compound	space group	case	functional	remark	result
palladium platinum zinc oxide (Pd2PtZn2O8)	C2/m	-	HSE12	-	computed smallest direct gap 3.065 eV; median energy of the optical transitions 6.382 eV
magnesium selenide (MgSe2)	P-3m1	-	r²SCAN+D3(BJ)	doubtful	density of states within about 0.2 eV of the Fermi level 0.605 states/eV per atom
YScRh2Te2	P-4m2	-	SCAN+rVV10	-	hole mass (harmonic mean over directions) 0.160 m_e
intermetallic Cr3Pt4Cu	P4/mmm	-	PBEsol+SOC	not the ground state; doubtful	largest spin moment on one atom 0.738 μB
ZnHg4SeTe4	I-4m2	biaxially strained by +1% in the (001) plane	HSE06 hybrid DFT	-	computed smallest direct gap 0.218 eV
hafnium tantalum niobium nitride (Hf3Ta2NbN6)	P3m1	-	SevenNet-l3i5 (machine-learned potential)	-	volume 11.3 Å³ per atom
L10 RhTi	-	under uniaxial strain of +3% in the [001] direction, other dimensions fixed	DFT-LDA	doubtful: the average over energy may be far from the value at the Fermi level itself, and can even change the other way	density of states within about 0.2 eV of the Fermi level 1.229 states/eV per atom
CuEuSH	P4/nmm	-	SevenNet-l3i5 (machine-learned potential)	-	bulk modulus 71 GPa
titanium iridium copper silicide (Ti2Ir3CuSi4)	P-4m2	cell parameters taken from Zr2Ir3CuSi4	PET-OMat-S (machine-learned potential)	-	bulk modulus 149 GPa
intermetallic Zr3Ir2PdAl3	P-62m	-	r²SCAN-L	-	density of states within about 0.2 eV of the Fermi level 0.421 states/eV per atom
copper zirconium tin sulfide (Cu4ZrSnS6)	Cm	-	revM11	-	computed band gap 5.84 eV
copper silicide (Cu7Si2)	P-3m1	-	HSE06 hybrid DFT	-	density of states within about 0.2 eV of the Fermi level 0.182 states/eV per atom